DFT results

Q: What does r2SCAN+rVV10 give for rhombohedral hafnium(IV) sulfide in R-3m?
A: The gravimetric heat capacity (T = 300 K) is 0.280 J/g·K.

Q: What does r2SCAN+rVV10 give for In7AlAs8 in F-43m?
A: The gravimetric heat capacity (T = 300 K) is 0.264 J/g·K.